Computed values

With r2SCAN+rVV10, we obtain for ordered Ta0.5Nb0.5O2Cl in P2_1/m a sliding energy barrier of 5.13 meV/Å² and an interlayer sliding barrier (at the harder gap if there are two) of 5.13 meV/Å². With vdW-DF3-opt2, we obtain for beta-InSe a sliding energy barrier of 2.08 meV/Å² and an interlayer sliding barrier (at the harder gap if there are two) of 2.08 meV/Å². Calculations on Sc3SbO6 in P-3 with r2SCAN+D4 yield a sliding energy barrier of 3.29 meV/Å² and an interlayer sliding barrier (at the harder gap if there are two) of 3.29 meV/Å². With vdW-DF3-opt2, we obtain for TiP2O6F2 in P-3m1 a sliding energy barrier of 8.94 meV/Å² and an interlayer sliding barrier (at the harder gap if there are two) of 8.94 meV/Å². Calculations on PdO2 in P-3m1 with r2SCAN+rVV10 yield a sliding energy barrier of 3.52 meV/Å² and an interlayer sliding barrier (at the harder gap if there are two) of 3.52 meV/Å². With vdW-DF3-opt2, we obtain for Pb2TeI2 in R-3m a sliding energy barrier of 1.59 meV/Å² and an interlayer sliding barrier (at the harder gap if there are two) of 1.59 meV/Å². Calculations on SnPo in P-3m1 with r2SCAN+rVV10 yield a sliding energy barrier of 2.03 meV/Å².